Within DD-r2SCANH, Li2SiS3 (space group Cmc21) is found to have an excess of the least direct gap over the band gap by DD-r2SCANH of 0.23 eV. Within r2SCAN, MgHg4Te5 (space group I-4) is found to have a density of 6.92 g/cm³, an energy above competing phases of 10 meV/atom and a cohesive energy of 1.85 eV/atom. Within DD-RSH-CAM with spin-orbit coupling, B4 MgSe is found to have a calculated band gap of 4.51 eV. As measured, MgSe (zincblende, F-43m) has a band gap of 4.0 eV. Within r2SCAN with the gap of HSE06, with independent particles, Ni3Cu2Li5O10 (space group P-1) (gap: HSE06, wavelength: 248, period: 100, width: 30, height: 150) is found to have a film's refractive index n at 248 nm of 2.30 and a film's extinction coefficient k at 248 nm of 1.66.